{"compound": "TiGeSn₂S₄Se₄", "space_group": "P1", "method": "LDA", "ΔH_f [eV/atom]": -0.5}
{"compound": "Rb₂V₂Br₅Cl", "space_group": "Amm2", "method": "PBEsol", "remark": "not the ground state", "ΔH_f [eV/atom]": -1.4}
{"compound": "ScCuZn₂", "space_group": "Fm3̄m", "method": "r2SCAN", "ΔH_f [eV/atom]": -0.3}
{"compound": "Cd₄Zn₂Se₃STe₂", "space_group": "C2", "method": "r2SCAN", "ΔH_f [eV/atom]": -0.7}